trigonal zirconium molybdate (space group P-3m1, #164), point defect Cu_{Mo}, x_Cu = 16.7%
functional: rev-vdW-DF2
remark: doubtful: it relaxed to a cell whose proportions differ from the given one's by over 8%
cell spin magnetic moment: 1 Bohr magnetons
maximum local spin moment: 0.338 Bohr magnetons

triclinic Au1 F6 Sb1 (space group P-1, #2), point defect V_{Au}^0, 32-site supercell
functional: r2SCAN meta-GGA
remark: doubtful
cell spin magnetic moment: 0.402 Bohr magnetons
maximum local spin moment: 0.326 Bohr magnetons

2H delafossite copper aluminum oxide, point defect Sb_{Cu}, 1 out of 8
functional: MS2
remark: doubtful: the moment doesn't fit the electron count, so bands are partly filled on this k-mesh
cell spin magnetic moment: 0.999 Bohr magnetons
maximum local spin moment: 0.175 Bohr magnetons

trigonal Nb1 S10 Sn2 V2 (space group P-3m1, #164), point defect Bi_{Sn}, 1 out of 6
functional: optB88-vdW
remark: doubtful
cell spin magnetic moment: 6.306 Bohr magnetons